DFT results

Within DFT-r2SCAN, InHgAgS3 [Cm] is found to have an average Hg-site bond length (4 nearest neighbors) of 2.573 Å. Within DFT-r2SCAN, Zn2Hg2TeS3 [Cm] is found to have an average Hg-site bond length (4 nearest neighbors) of 2.628 Å. Within DFT-r2SCAN, Hg3MgS2Te2 [Pm] is found to have an average Hg-site bond length (4 nearest neighbors) of 2.699 Å.